First-principles data

At the r²SCAN+rVV10 level, Cs2SiAs2 [Ibam, No. 72] shows a calculated density of 4.22 g/cm³.
According to HSE06, GaLiNa2F6 [P2_1/c, No. 14] has a theoretical energy gap of 9.0 eV.
At the r²SCAN level, rock-salt ScAs [Fm-3m] shows a ⟨V_Bader⟩(Sc) of 11.1 Å3 and a ⟨V_Bader⟩(As) of 30.0 Å3.
At the r²SCAN level, TlLi2CsCl6 [Cm, No. 8] shows an electronic band gap at the r2SCAN level without SOC of 2.48 eV.
At the r²SCAN with spin–orbit coupling level, ZnN4H8Te [P2_1, No. 4] shows an energy separation of the spin-split valence bands of 65 meV, a spin-splitting parameter α of the valence band of 0.21 eV Å and a conduction-electron spin splitting of 0.00 meV.
At the r²SCAN level, In2Au8Ge [Immm, No. 71] shows an interband part of Im ε(ω) at a photon energy of 0.5 eV of 136, an interband part of Im ε(ω) at a photon energy of 0.75 eV of 86, an interband part of Im ε(ω) at a photon energy of 1 eV of 58, an interband part of Im ε(ω) at a photon energy of 1.25 eV of 39, an interband part of Im ε(ω) at a photon energy of 1.5 eV of 25 and an interband part of Im ε(ω) at a photon energy of 2 eV of 17.
According to r²SCAN, Cr2W [Fd-3m, No. 227] has a tungsten electric field gradient (Vzz) of 0.00 ×10²¹ V/m², a chromium electric field gradient (Vzz) of -2.05 ×10²¹ V/m², an EFG asymmetry parameter η at the Cr site of 0.00, a Cr NQCC (absolute value) of 7.44 MHz and a highest-frequency Cr NQR line of 3.72 MHz.
At the r²SCAN level, Ga2Pt2Pd [R-3m, No. 166] shows an electronic DOS at the Fermi energy of 0.20 per eV per atom.
At the r²SCAN level, MgRbBO3 [P2_13, No. 198] shows a rubidium electric field gradient (Vzz) of -1.80 ×10²¹ V/m², an EFG asymmetry parameter η at the Rb site of 0.00, a Rb NQCC (absolute value) of 5.80 MHz, a highest-frequency Rb NQR line of 2.90 MHz, a magnesium electric field gradient (Vzz) of -0.009 ×10²¹ V/m² and an EFG asymmetry parameter η at the Mg site of 0.00.
According to r²SCAN, OsNa3O5 [P3_121, No. 152] has an electron effective mass m* of 27.00 m₀.
At the r²SCAN level, WAgCa2O6 [P2_1/c, No. 14] (remark: elastically unstable) shows an elastic constant C44 of 68.0 GPa, an elastic constant C55 of 56.0 GPa, an elastic constant C66 of -66.3 GPa, an elastic constant C15 of 3.2 GPa, an elastic constant C25 of -5.4 GPa and an elastic constant C35 of 28.6 GPa.
At the r²SCAN level, UNa4S5 [I4/m, No. 87] shows a U 6d PDOS per atom integrated over occupied states of 2.9, a U 5f PDOS per atom integrated over occupied states of 2.8, a band center ε_5f − E_VBM of occupied U states of -1.08 eV, a S 3p PDOS per atom integrated over occupied states of 4.7 and a band center ε_3p − E_VBM of occupied S states of -1.47 eV.